First-principles data

Within PBEsol, Mn diffusion along the Σ9 (111)/(-1-15)[1-10] asymmetric tilt grain boundary in fcc Cu (remark: the same calculation in r2SCAN missed its lab check; metastable, as the host can rebuild around the defect) is found to have an energy of the pair of substitutional Mn and a vacancy on Cu sites above the most stable state of Mn there of 0.79 eV and an energy of the Mn interstitial or interstitialcy above the most stable state of Mn there of 1.14 eV.